First-principles data

Q: What does r2SCAN meta-GGA give for NaIrSe2 in R-3m?
A: The density ρ is 7.56 g/cm3, the decomposition energy ΔEd (compound minus competing phases) is 28 meV atom⁻¹ and the energy of cohesion is 4.03 eV atom⁻¹.

Q: What does r²SCAN+rVV10 give for V8C7 in Fm-3m?
A: The density ρ is 5.84 g/cm3, the decomposition energy ΔEd (compound minus competing phases) is 81 meV atom⁻¹, the energy of cohesion is 6.82 eV atom⁻¹ and the total DOS at the Fermi energy is 0.51 per eV per atom.
Measurements on V8C7 (cubic, P4332) find a density of 5480 kg/m³.

Task: estimate the r2SCAN meta-GGA result for BaLuInO4 in Pnma.
Answer: density ρ 8.04 g/cm3, decomposition energy ΔEd (compound minus competing phases) 6 meV atom⁻¹ and energy of cohesion 5.74 eV atom⁻¹

Q: What does r2SCAN meta-GGA give for Cs2SiSe3 in C2/m?
A: The density ρ is 3.88 g/cm3, the decomposition energy ΔEd (compound minus competing phases) is -33 meV atom⁻¹ and the energy of cohesion is 3.46 eV atom⁻¹.

Q: What does r2SCAN meta-GGA give for Mg2Cu2GaAl in Cmcm?
A: The density ρ is 4.91 g/cm3, the decomposition energy ΔEd (compound minus competing phases) is 1 meV atom⁻¹, the energy of cohesion is 3.16 eV atom⁻¹ and the total DOS at the Fermi energy is 0.20 per eV per atom.

Q: What does r2SCAN meta-GGA give for KNaCa2H6 in Pmc2_1?
A: The density ρ is 1.52 g/cm3, the decomposition energy ΔEd (compound minus competing phases) is 73 meV atom⁻¹ and the energy of cohesion is 2.46 eV atom⁻¹.

Task: estimate the r2SCAN meta-GGA result for Ba2BiAlO6 in Fm-3m.
Answer: density ρ 7.50 g/cm3, decomposition energy ΔEd (compound minus competing phases) 27 meV atom⁻¹ and energy of cohesion 5.15 eV atom⁻¹

Q: What does GGA-PBE give for AcS in Fm-3m?
A: The density ρ is 7.62 g/cm3, the decomposition energy ΔEd (compound minus competing phases) is -172 meV atom⁻¹, the energy of cohesion is 5.39 eV atom⁻¹ and the total DOS at the Fermi energy is 0.56 per eV per atom.